We ran HSE06+D3 on an isolated sheet of Hf2PtS3Se3 (Cm) (1 monolayer) and found that its ionization potential is 6.19 eV.

We ran PET-OMat-S (machine-learned potential) on CaYAgAl (F-43m) and found that its polycrystalline longitudinal sound velocity is 4.377 km/s, its transverse elastic wave velocity in the polycrystal is 2.379 km/s and its θ_D from elastic constants is 270.9 K.

When SrFeRuO6 (P312) is calculated with PBEsol (remark: doubtful), the transverse elastic wave velocity in the polycrystal is 3.004 km/s and the θ_D from elastic constants is 427.6 K.

We ran PBEsol on Hf2SnN4 (Cmcm) and found that its mean atomic volume is 12.0 A^3/atom.

We ran PBEsol on the (0 0 1) facet of Ta2WMo8 (C2/m) (6.8 Å slab) and found that its calculated E_g is 0.00 eV.

When the (0001) facet of SnNi2Se3 (P-3m1) (5.1 Å slab) is calculated with r2SCAN-L, the density of states within about 0.2 eV of the Fermi energy is 0.656 states/eV per atom.

When HfZrGe (P-62m) is calculated with PBEsol, the calculated E_g is 0.00 eV.

We ran PBEsol on Mo2Rh4CoNi (Ima2) and found that its mean atomic volume is 13.1 A^3/atom.

When the (010) surface of TiCoSi (P21/m) (3.6 Å film) is calculated with vdW-DF2, the work function is 3.72 eV.

We ran SevenNet-l3i5 (machine-learned potential) on the (100) surface of PrTiGe (P4/nmm) (8.0 Å film) and found that its E_surf is 1.08 J m-2.

When SnGe4Si (I-4m2) is calculated with LAK, the orientationally averaged effective hole mass (harmonic average) is 0.088 m0.

When Mg6Sb2N (Fm-3m) is calculated with r2SCAN-L, the mean atomic volume is 19.0 A^3/atom.